{"compound": "LuCu₃Al₂", "space_group": "Cmmm", "method": "r2SCAN", "unscreened Drude plasma energy [eV]": 5.85, "lowest-energy plasmon [eV]": 15.23, "localized surface plasmon resonance quality factor −ε1/ε2 at 633 nm": 0.19, "fraction of incident sunlight absorbed by an opaque specimen [%]": 38, "luminous transmittance of a 10 nm thick film [%]": 33, "hyperbolic bandwidth [eV]": 0.00}
{"compound": "KCrZrS₄", "space_group": "Pm", "method": "r2SCAN", "hole mass along the a-axis [m_e]": 0.41, "hole eff. mass (b direction) [m_e]": 1.2}
{"compound": "CaAuF₆", "space_group": "P1̄", "method": "r²SCAN shifted to the HSE06 gap", "refractive index at 589 nm for light polarized almost perpendicular to the bc plane": 1.72, "RI at 589 nm (vibration direction 35° from b)": 1.74, "refractive index (589 nm, 50° from c)": 3.01}
{"compound": "NaLi₂AsS₄", "space_group": "I4̄2m", "method": "r2SCAN", "magnitude of CQ(Li) [MHz]": 0.119, "highest Li NQR frequency [MHz]": 0.060, "Vzz at the As nucleus [×10²¹ V/m²]": 0.36, "EFG asymmetry parameter η at the As site": 0.00, "magnitude of CQ(As) [MHz]": 2.69, "highest As NQR frequency [MHz]": 1.34}